Q: What does r²SCAN give for a silver atom occupying a gold lattice site (next to 4 Al, 1 Au and 5 Mn) in Mn2Au3Al in #99 (1 in 12)?
A: The density of states within about 0.4 eV of the Fermi level is 0.305 states/eV per atom, the spin polarisation near the Fermi level is -10.43 %, the net spin moment of the cell is 34.67 μB and the largest spin moment on one atom is 4.290 μB.

Q: What does r²SCAN give for a sulfur atom occupying a nitrogen lattice site (4-fold site) in beta-U2N3 (1 in 18)?
A: The density of states within about 0.4 eV of the Fermi level is 0.640 states/eV per atom, the spin polarisation near the Fermi level is 97.69 %, the net spin moment of the cell is 19 μB and the largest spin moment on one atom is 1.433 μB.

Task: estimate the HSE result for a lutetium atom occupying an yttrium lattice site (next to 6 S) in Y6Se2S3 in #12 (1 in 18).
Answer: density of states within about 0.4 eV of the Fermi level 0.486 states/eV per atom

Task: estimate the GGA-PBEsol result for HfCo6Si6 in P6/mmm.
Answer: density of states within about 0.4 eV of the Fermi level 0.612 states/eV per atom

Q: What does HSE give for Pb substituting for Mo in Ti3Mo3Al2 in R32 (1 in 12)?
A: The density of states within about 0.4 eV of the Fermi level is 0.656 states/eV per atom.

Q: What does GGA-PBEsol give for HfZrIr4Zn2 in #119?
A: The density of states within about 0.4 eV of the Fermi level is 0.330 states/eV per atom.

Q: What does LDA give for a gold atom occupying an iron lattice site in WFeCo2 in #123 (1 in 8)?
A: The density of states within about 0.4 eV of the Fermi level is 0.975 states/eV per atom.

Task: estimate the GGA-PBEsol result for an arsenic atom occupying a phosphorus lattice site in LaPd5P in #123 (1 in 4).
Answer: density of states within about 0.4 eV of the Fermi level 0.367 states/eV per atom

Q: What does AM05 give for a sulfur atom occupying an oxygen lattice site (next to 2 Mg and 2 V) in MgV2O4 in #74 (1 in 16)?
A: The density of states within about 0.4 eV of the Fermi level is 0.488 states/eV per atom, the spin polarisation near the Fermi level is 92.71 %, the net spin moment of the cell is 16 μB and the largest spin moment on one atom is 2.036 μB.

Task: estimate the GGA-PBEsol result for a cadmium atom occupying an aluminum lattice site in Cu4Al in #198 (1 in 8).
Answer: density of states within about 0.4 eV of the Fermi level 0.312 states/eV per atom

Task: estimate the r²SCAN result for CoIrAl2O8 in #71.
Answer: density of states within about 0.4 eV of the Fermi level 0.286 states/eV per atom, spin polarisation near the Fermi level 10.84 %, shear modulus (Hill average) 129.1 GPa, Young's modulus (Hill average) 329.2 GPa, largest spin moment on one atom 0.716 μB and energy of mixing from IrAlO4 and CoAlO4 in the Cmmm structure -40.03 meV/atom

Q: What does HSE12s give for a neutral cobalt vacancy defect in Fe4Co4Ni5 in #87 (26-atom cell)?
A: The density of states within about 0.4 eV of the Fermi level is 0.181 states/eV per atom, the spin polarisation near the Fermi level is 15.61 %, the net spin moment of the cell is 49.16 μB and the largest spin moment on one atom is 3.394 μB.

Task: estimate the HISS result for a cesium atom occupying a potassium lattice site in K2HfNbO6 in #225 (1 in 8).
Answer: density of states within about 0.4 eV of the Fermi level 0.422 states/eV per atom

Q: What does r²SCAN+rVV10+SOC give for a gallium atom occupying an aluminum lattice site (8-fold site) in HfNi4Al3 in #166 (1 in 12)?
A: The density of states within about 0.4 eV of the Fermi level is 0.498 states/eV per atom.

Task: estimate the HSE result for a neutral lanthanum vacancy defect (14-fold site) in La3Pd in #63 (24-atom cell).
Answer: density of states within about 0.4 eV of the Fermi level 1.066 states/eV per atom

Task: estimate the HSE result for SrRu2BGe2 in P4/mmm.
Answer: density of states within about 0.4 eV of the Fermi level 0.273 states/eV per atom